r2SCAN+rVV10 predicts that (tert-butylimido)tris(dimethylamido)tantalum adsorbed on a full inhibitor layer of aniline (bound by aniline → C6H6N* + ½ H2; 5.4 per nm²) on Cu(111) (clean surface) (1.48 nm² of surface per supercell) has a closest H···H contact between the adsorbed molecule and the inhibitor layer of 2.14 Å, a precursor Ta height above the top non-hydrogen atom of the undisturbed layer of 4.1 Å and a net Bader charge of the adsorbed molecule of 0.01 e. r2SCAN+rVV10 predicts that (cyclopentadienyl)tris(dimethylamido)hafnium adsorbed on a full inhibitor layer of aniline (bound by aniline → C6H6N* + ½ H2; 2.7 per nm²) on W(110) (clean surface) (1.48 nm² of surface per supercell) has a closest H···H contact between the adsorbed molecule and the inhibitor layer of 2.05 Å, a precursor Hf height above the top non-hydrogen atom of the undisturbed layer of 1.7 Å and a net Bader charge of the adsorbed molecule of -0.01 e. r2SCAN+rVV10 predicts that bis(ethylcyclopentadienyl)ruthenium adsorbed on a full inhibitor layer of butanoic acid (bound by nPrCOOH → C4H7O2* + ½ H2; 5.6 per nm²), less one molecule per cell, on clean TiN(100) (1.78 nm² of surface per supercell) has a closest H···H contact between the adsorbed molecule and the inhibitor layer of 2.22 Å, a precursor Ru height above the top non-hydrogen atom of the undisturbed layer of 2.0 Å and a net Bader charge of the adsorbed molecule of 0.01 e. r2SCAN+rVV10 gives (cyclopentadienyl)tris(dimethylamido)hafnium adsorbed on a full inhibitor layer of benzenethiol (bound by PhSH → C6H5S* + ½ H2; 1.9 per nm²) on Ru(0001) (clean surface) (1.57 nm² of surface per supercell) a closest H···H contact between the adsorbed molecule and the inhibitor layer of 2.05 Å, a precursor Hf height above the top non-hydrogen atom of the undisturbed layer of 4.1 Å and a net Bader charge of the adsorbed molecule of 0.00 e.